1. dimanganese trioxide (space group No. 148): PBE net spin moment 0.00 μB per atom
2. O6Pb3Rb (space group No. 12): r²SCAN E_form -1.08 eV/atom
3. In2Mg2Se5 (space group No. 5): r²SCAN theoretical Eg^dir 1.91 eV
4. Be11SiB2C4 (space group P-4m2): r²SCAN+rVV10, harmonic min. optical phonon freq. at Γ (DFT-r2SCAN, neg. if imag.) 182 1/cm, r2SCAN maximum zone-center phonon frequency without the nonanalytic correction 963 1/cm, lowest wavenumber of the cell-doubling phonons calculated with r2SCAN (negative if imaginary) 97 1/cm, wavenumber of the largest imaginary mode at the r²SCAN level (written as negative, 0 if absent) 0 1/cm, r²SCAN maximum phonon frequency ω_max 963 1/cm, ⟨ωph⟩ (r2SCAN) 587 1/cm
5. BaMg2P2 (space group I4/mmm): HSEsol theoretical Eg^dir 1.85 eV, mass per unit volume 3.53 g cm⁻³, energy relative to the most stable decomposition products 34 meV atom⁻¹
6. Cu2S3Se (space group No. 6): a search for other structures (r²SCAN+rVV10, from learned potentials' guesses) energy of the lowest competing structure found in a search relative to this crystal -1 meV atom⁻¹
7. Na5Co2OsO8 (space group C2/m): r²SCAN mass per unit volume 5.56 g cm⁻³, atomisation energy per atom 4.34 eV/atom
8. Cl2LiNa (space group No. 122): r²SCAN net spin moment 0.00 μB per atom
9. CuTe4V4 (space group No. 87): PBEsol theoretical bandgap energy 0.00 eV
10. Na4O24Ti11 (space group No. 11): r²SCAN+rVV10 G-modulus 33 GPa, Young's modulus 85 GPa
11. BrCs3Te (space group No. 63): r²SCAN+rVV10 E_form -1.51 eV/atom
12. 4H-barium ruthenium trioxide: PBE mass per unit volume 6.87 g cm⁻³, atomisation energy per atom 5.41 eV/atom, D(EF) 0.49 per eV per atom